First-principles data

We ran optB88-vdW//r²SCAN+rVV10 on TiCl4 adsorbed on a full inhibitor layer of butanethiol (bound by BuSH + OH* → C4H9S* + H2O; 2.7 per nm²) on a-TiO₂ with an OH site density of 4.1 sites/nm² (in-plane cell area 1.46 nm²) (remark: not checked against measurements; one patch of a glass that a learned potential made) and found that its adsorption energy for molecular (undissociated) adsorption, negative if favourable is -1.50 eV.